PET-MAD-S 1.6+D3(BJ) (machine-learned potential) predicts that InGa3Se3S (P3m1) (+3% uniaxial strain along [1-100]) (remark: without LO-TO splitting) has a top optical phonon of 307 cm-1.
PET-OMAD-S (machine-learned potential) gives a 2D form of GaSe (+1% uniaxial strain along a shortest lattice vector) (remark: without LO-TO splitting) a top optical phonon of 297 cm-1.
DFT-LDA gives ordered Mg₀.₅Zn₀.₅ (Pm3̄m) (at 5 GPa) (remark: without LO-TO splitting) a top optical phonon of 267 cm-1.
GGA-PBE predicts that monoclinic AgO (remark: without LO-TO splitting) has a top optical phonon of 518 cm-1.
GGA-PBEsol gives LaSr₃Si₈ (R32) (remark: without LO-TO splitting) a top optical phonon of 433 cm-1.
GGA-PBEsol predicts that a sheet of WS2 (remark: without LO-TO splitting) has a top optical phonon of 441 cm-1.
MACE-MPA-0 (machine-learned potential) gives CuLi₂CsO₂ (I4/mmm) (remark: without LO-TO splitting) a top optical phonon of 605 cm-1.
PET-MAD-S 1.6 (machine-learned potential) gives Ru₂HfN₃ (P3̄m1) (remark: without LO-TO splitting) a top optical phonon of 747 cm-1.